Computed values

According to DFT-PBEsol, CaCo2O4 (Pnma) (+1% uniaxial strain along [100], other dimensions held) has a theoretical smallest direct gap of 0.389 eV.